* InP (F-43m), interstitial F at the In core of the 90° Shockley partial, Burgers vector 1/6⟨112⟩, line along ⟨110⟩, glide plane (111), core structure: glide set, with the double-period reconstruction, one defect per 16.7 Å of line: r²SCAN shortest bond length of F at the dislocation core in the +1 charge state 2.08 Å, net atomic charge of F at the dislocation core from Löwdin population analysis, charge state +1 -0.52 e, distance from the dislocation core center to the most stable site, q = +1 1.6 Å, ΔV/V (Voronoi) of its most favorable site in the clean core (q = +1) 2.4 %
* SiC (F4̄3m), interstitial F at the Si-core 90° Lomer dislocation, Burgers vector 1/2⟨110⟩, line along ⟨110⟩, glide plane (001), core structure: 5/7 ring, one defect per 12.3 Å of line: r²SCAN (remark: the crystal between the cell's cores is strongly sheared) shortest bond length of F at the dislocation core in the +1 charge state 1.71 Å, net atomic charge of F at the dislocation core from Löwdin population analysis, charge state +1 -0.38 e, distance from the dislocation core center to the most stable site, q = +1 1.4 Å, ΔV/V (Voronoi) of its most favorable site in the clean core (q = +1) 3.2 %